Simulation summary

Calculations on an N atom (bonded to H, C and Si, and to Si of the surface; donating an H bond to N; N-C 1.51 Å, N-Si 2.17 Å, N-surface Si 1.74 Å) of intact adsorbed SiH2(NHtBu)2 on bare β-Si3N4(0001) (coverage 0.67 per nm²) with r2SCAN ΔSCF on r2SCAN+rVV10 geometries (remark: not checked against measurements; the surface is metastable, as it has a lower form; partly dissociated, with a bond stretched by over 18%; at best metastable, as a reacted form is lower) yield a core-level N 1s binding-energy shift (relative to N bonded to H, C and Si in gaseous SiH2(NHtBu)2) of 0.28 eV, an initial-state part of the N 1s shift (relative to N bonded to H, C and Si in gaseous SiH2(NHtBu)2) of 1.78 eV and a final-state (screening) part of the N 1s shift (relative to N bonded to H, C and Si in gaseous SiH2(NHtBu)2) of -1.50 eV.
With r2SCAN ΔSCF on r2SCAN+rVV10 geometries, we obtain for an N atom (in C6H18N3V; bonded to 2 C and V; one of 3 alike) of the adsorbed product of the step O-H* + V(NMe2)4 → O-V(NMe2)3* + HNMe2 on α-cristobalite SiO2(101) with 4.9 single silanols per nm² (coverage 0.61 per nm²) (remark: not checked against measurements; the product may have lower forms) a ΔEB(N 1s) relative to N bound to 3 H in NH3(g) of -1.99 eV, a N 1s initial-state shift vs. N bound to 3 H in NH3(g) of 1.06 eV and a final-state term of ΔBE(N 1s) vs. gas-phase NH3 (reference N bonded to 3 H) of -3.05 eV.